Calculated properties

Crystal  Space group  Method  Remark  Formation enthalpy [eV per atom]
Pd₂TeSe₆  P3̄1m, No. 162  SevenNet-l3i5 (machine-learned potential)  -  -0.2
ordered LaAl₀.₂₅Ga₀.₇₅O₃  P1̄, No. 2  MACE-MPA-0 (machine-learned potential)  -  -3.0
PdPtSi4  Fdd2  HSE06  -  -0.4
KSrBr₃  Cmcm, No. 63  MS-B86bl  doubtful: it includes the strain energy of another functional's geometry  -2.0